Task: estimate the rev-vdW-DF2//r2SCAN+rVV10 result for the etch step (*O)SiF3 + CF4(g) → *OCF3 + SiF4(g) (CF4 breaking the last Si-O back bond; once the site has reacted with 1 HF) on F-covered SiO₂(0001) (α-quartz, 9.7 F/nm²) (A_cell = 1.44 nm²) (remark: r2SCAN+rVV10 missed its lab check on barriers).
Answer: activation barrier (from the adsorbed state) 4.28 eV, transition-state energy (relative to the separated reactants) 4.13 eV, reverse barrier (from the adsorbed products) 4.24 eV and overall barrier (largest rise from any state to a later one, desorption included) 4.28 eV

Q: What does r2SCAN+rVV10 give for the reaction B2H6(g) → BH3* + BH3* (dissociative adsorption; the two halves go to neighbouring atoms of two dimers in one row) at whichever two nearby dimer atoms give the lowest path (bare Ge and bare Ge) on clean Ge(001)-2×1 (2.56 nm² cell) (remark: this method missed its lab check on barriers)?
A: The activation barrier (from an intermediate) is 1.14 eV, the transition-state energy (relative to the separated reactants) is 0.48 eV, the reverse barrier is 0.52 eV and the overall barrier (largest rise from any state to a later one) is 1.14 eV.